Simulation summary

Calculations on tetragonal Sc₃Ni₂Al [No. 123] with HSE yield a bulk modulus of 100 GPa.
With CHGNet 0.3.0 (machine-learned potential), we obtain for rhombohedral Sr₂La₂ZnW₂O₁₂ [No. 148] a bulk modulus of 86 GPa.
With SevenNet-0 (machine-learned potential), we obtain for In4GaP4Bi [R3m] a Voigt–Reuss–Hill shear modulus of 21.52 GPa, a Young's modulus E in the Hill approximation of 56.40 GPa, an elastic stiffness constant C11 of 85.87 GPa, an elastic stiffness constant C12 of 35.17 GPa, an elastic stiffness constant C13 of 31.07 GPa and an elastic stiffness constant C33 of 79.97 GPa.
Calculations on C4H10N2S4 [P21/c] with rVV10 yield a cell volume per atom of 12.4 A^3/atom.
Calculations on CoAg2Cu [P4/mmm] with EAM (force field) yield a lowest optical phonon frequency at Γ (imaginary shown as negative) of 92.30 1/cm.
Calculations on Ti3SnN [Cmcm] with r²SCAN yield a ΘD (elastic) of 453.2 K.
Calculations on Ti4MoCo [Cmmm] with r²SCAN yield a ΘD (elastic) of 393.3 K.
Calculations on orthorhombic CuGeP₂ [No. 25] with GGA-PBEsol yield a cell volume per atom of 18.4 A^3/atom.